formula; space group; case; theory; remark; result
Ge11C; C2, No. 5; Ge_{i}^{×} center, periodic cell with 24 atoms; DFT-HSE06; -; theoretical occupied-unoccupied gap 0.000 eV
Ge3Si; Pmc21; neutral Si-on-Ge antisite (site 3 of 3), 32-atom cell; GFN1-xTB (tight binding); -; theoretical occupied-unoccupied gap 0.000 eV
monoclinic NbAlO4; -; Mn_{Nb} center, 1/6 substitution; TM; -; theoretical occupied-unoccupied gap 0.865 eV
ZnCu2GeTe4; I-42m, No. 121; Pt_{Ge} center, 1/4 substitution; mBEEF; -; theoretical occupied-unoccupied gap 0.000 eV
Al3Ga2P3Sb2; Imm2, No. 44; V_{Sb}^{×} center, periodic cell with 30 atoms; revTPSS; -; theoretical occupied-unoccupied gap 0.000 eV
In3AgSb2Te2; P-4m2, No. 115; V_{Sb}^{×} center, periodic cell with 32 atoms; DFT-HSE06; -; theoretical occupied-unoccupied gap 0.000 eV
hexagonal-diamond Ge; -; Be_{Ge} center, with 25% beryllium; DFT-HSE06; -; theoretical occupied-unoccupied gap 0.000 eV
LiNbO3-type TiZnO3; R3c, No. 161; In_{Ti} center, 1/14 substitution; DFT-HSE06; -; theoretical occupied-unoccupied gap 0.000 eV
CuKSe; P63/mmc, No. 194; P_{Se} center, 1/8 substitution; B3PW91; -; theoretical occupied-unoccupied gap 0.000 eV
AgSbTe2; I41/amd, No. 141; -; GAM; -; theoretical occupied-unoccupied gap 0.046 eV
Hg3MgSe2Te2; Cmm2, No. 35; Hg_{Mg}^{×} center, periodic cell with 32 atoms; DFT (LDA); -; theoretical occupied-unoccupied gap 0.083 eV
Ga2Se3; C2/m; neutral Se interstitial, 30-atom cell; rVV10; -; theoretical occupied-unoccupied gap 0.000 eV
Pt3Na3K3SbTe5; Cm, No. 8; middle dopant pair; TM; -; theoretical occupied-unoccupied gap 0.066 eV
ScCuZrSe4; Imma; -; r2SCAN+D3(BJ); -; theoretical occupied-unoccupied gap 0.000 eV
rock-salt SnTe; Fm-3m; Ta substituting for Sn, 1 in 16; DFT-HSE06; doubtful: the moment doesn't fit the electron count, so bands are partly filled on this k-mesh; "theoretical occupied-unoccupied gap 0.000 eV; net μ_spin per cell 2.753 μB; largest single-site spin moment (m_max) 1.936 μB"
Ni4Pd4ScY23; Pm, No. 6; -; DFT-HSE06; -; theoretical occupied-unoccupied gap 0.000 eV
Sc4S5Se; C2/m, No. 12; Ca_{Sc} center (next to 5 S and 1 Se), with 4.17% calcium; DFT-PBEsol; -; theoretical occupied-unoccupied gap 0.000 eV
HfSiO4; I41/amd; Re substituting for Hf, 1 in 8; DFT-HSE06; -; "theoretical occupied-unoccupied gap 2.288 eV; net μ_spin per cell 1 μB; largest single-site spin moment (m_max) 0.612 μB"
W2CuCaO8; P-1, No. 2; -; HSEsol; -; "theoretical occupied-unoccupied gap 2.972 eV; largest single-site spin moment (m_max) 0.756 μB"
CaP; P-62m, No. 189; Sn_{P} center (site 1 of 2), 1/18 substitution; DFT-PBEsol; -; theoretical occupied-unoccupied gap 0.000 eV
GeSi8C; Cm; neutral Ge-on-Si antisite (site 3 of 8), 60-atom cell; DFT-PBEsol; -; theoretical occupied-unoccupied gap 0.000 eV
ReOF2; -; free-standing 2D crystal; DFT-HSE06; -; "theoretical occupied-unoccupied gap 0.159 eV; theoretical widest DOS gap near the Fermi level EF 0.209 eV"
AgVF6; R-3; Hg substituting for Ag, 1 in 4; DFT-HSE06; -; "theoretical occupied-unoccupied gap 0.042 eV; net μ_spin per cell 1 μB; largest single-site spin moment (m_max) 0.399 μB"
PtTeCl2; P21/m; Sb substituting for Pt, 1 in 8; B3LYP; -; "theoretical occupied-unoccupied gap 1.053 eV; net μ_spin per cell 1 μB; largest single-site spin moment (m_max) 0.168 μB"